{"formula": "ZrTiSi", "sg": "P31m", "case": "neutral Si vacancy (next to 6 Ti and 3 Zr), 27-atom cell, from the pure elements", "xc": "DFT (r2SCAN)", "ΔEf [eV]": 4.47}
{"formula": "tetragonal Ac₄Cu₄O₄S₃Se", "sg": "I4mm, No. 107", "xc": "DFT (r2SCAN)", "formation energy per atom [eV per atom]": -2.26}
{"formula": "K2Se5", "sg": "C2/m", "case": "(010) surface, 12.4 Å film", "xc": "DFT (LDA)", "theoretical energy band gap [eV]": 0.76}
{"formula": "monoclinic O₂Zr", "case": "Ce_Zr, 1 in 8", "xc": "MACE-MPA-0+D3(BJ) (machine-learned potential)", "substitutional energy [eV]": 0.20}
{"formula": "trigonal CdCrIO₆(11-20) slab", "sg": "P312, No. 149", "case": "10.2 Å film", "xc": "PET-OMat-S (machine-learned potential)", "remark": "not the ground state", "specific surface energy [J m⁻²]": 0.82}
{"formula": "tetragonal Cu₄P₂Sc", "sg": "P4₂/mnm, No. 136", "case": "neutral P_Cu, 28-atom cell, from the pure elements", "xc": "optPBE-vdW", "remark": "doubtful: it includes the strain energy of another functional's geometry", "ΔEf [eV]": 1.96}
{"formula": "Mo2Sb3", "sg": "C2/m", "case": "(100) surface, 5.9 Å film", "xc": "r2SCAN+SOC", "density of states within about 0.2 eV of the Fermi energy [states/eV per atom]": 0.396}
{"formula": "hexagonal Al₆NiZn₂(10-10) slab", "sg": "P-62m, No. 189", "case": "17.9 Å film", "xc": "HSE12s", "theoretical energy band gap [eV]": 0.00}
{"formula": "trigonal La₃N₂S(11-20) slab", "sg": "P-3m1, No. 164", "case": "5.7 Å film", "xc": "DFT (r2SCAN)", "vacuum work function [eV]": 2.09}
{"formula": "monoclinic BiSbSc₂Te₆", "sg": "Cm, No. 8", "case": "two-dimensional crystal, 1 layer", "xc": "HSE06+D3", "avg. NN distance rNN [Å]": 2.907, "thickness between the outermost atoms [Å]": 7.237, "unit-cell edge length a [Å]": 4.181, "unit-cell edge length b [Å]": 7.432}
{"formula": "hexagonal Se₂Te₄W₃", "sg": "P-6m2, No. 187", "case": "neutral v_Te (site 1 of 2), 36-atom cell", "xc": "rVV10", "theoretical HOMO-LUMO gap [eV]": 0.197}
{"formula": "tetragonal IrO₄Rb₄", "sg": "I4/m, No. 87", "xc": "DFT (r2SCAN)", "remark": "not the ground state", "theoretical energy band gap [eV]": 0.92}
{"formula": "Hf4P5", "sg": "I4/m", "xc": "hybrid DFT (HSE06)", "theoretical energy band gap [eV]": 0.00}
{"formula": "orthorhombic AlAuCa", "sg": "Pnma, No. 62", "case": "neutral Al_Ca, 24-atom cell", "xc": "DFT-PBEsol", "density of states within about 0.4 eV of the Fermi energy [states/eV per atom]": 0.443}
{"formula": "tetragonal Al₂Cu₅Si", "sg": "I4/mmm, No. 139", "xc": "hybrid DFT (HSE06)", "density of states within about 0.2 eV of the Fermi energy [states/eV per atom]": 0.230}
{"formula": "chalcopyrite CdSnAs2", "sg": "I-42d", "case": "Ru substituting for Cd, 1 in 8", "xc": "DFT-PBEsol", "remark": "doubtful", "total magnetic moment per cell [μ_B]": 0.123, "largest single-site spin moment (m_max) [μ_B]": 0.041}
{"formula": "trigonal LiMn₂Se₆Zr", "sg": "P-3m1, No. 164", "case": "neutral v_Se (next to 3 Zr), 30-atom cell", "xc": "PBEsol+DMFT", "largest screened d-shell local moment in the paramagnetic phase [μ_B]": 3.565, "largest instantaneous d-electron local moment [μ_B]": 3.743}
{"formula": "Nb5S2", "sg": "I4/mmm", "xc": "DFT (r2SCAN)", "density of states within about 0.2 eV of the Fermi energy [states/eV per atom]": 0.638}
{"formula": "Zr3Ti3Au2", "sg": "Pmm2", "case": "neutral Ti-on-Zr antisite (site 1 of 2), 32-atom cell, from the pure elements", "xc": "MACE-MPA-0 (machine-learned potential)", "ΔEf [eV]": 0.04}
{"formula": "orthorhombic Nb₂Pd(100) slab", "sg": "Fmmm, No. 69", "case": "7.2 Å film", "xc": "hybrid DFT (HSE06)", "density of states within about 0.2 eV of the Fermi energy [states/eV per atom]": 0.702}
{"formula": "Ti6IrPd", "sg": "Pm-3", "case": "neutral Pd vacancy, 32-atom cell, from the pure elements", "xc": "hybrid DFT (HSE06)", "remark": "doubtful: it includes the strain energy of another functional's geometry", "ΔEf [eV]": 4.14}
{"formula": "SrMgHfZrSb4", "sg": "P-1", "xc": "PET-OMat-S (machine-learned potential)", "atomic volume [Å³/atom]": 28.2}
{"formula": "tetragonal Al₂Cu₂HfPd₂Zr", "sg": "P-4m2, No. 115", "xc": "r2SCAN+SOC", "density of states within about 0.4 eV of the Fermi energy [states/eV per atom]": 0.389}
{"formula": "monoclinic O₄TaW", "sg": "Cm, No. 8", "xc": "rVV10", "remark": "without LO-TO splitting", "highest Γ-point phonon frequency [1/cm]": 693}